A (010) slab of LuBO3 [C2/c] was studied in r2SCAN, where its ionisation energy equals 6.4 eV.